DFT results

formula & method & Ti-N internuclear distance to the outgoing ligand in the undissociated reactant [Å] & cumulative Wiberg-Mayer bond order of the leaving ligand to the remaining fragment & relaxed force constant of the cleaved bond, before cleavage [N/m] & Bader charge of the leaving ligand in the reactant [e] & D$_e$ (frozen fragment geometries) [kJ/mol] \\
\hline
gas-phase reaction Ti(C5Me5)(NEtMe)3 → Ti(C5Me5)(NEtMe)2 + NEtMe & PBE0-D3(BJ) & 1.930 & 0.98 & 268 & -0.51 & 329 \\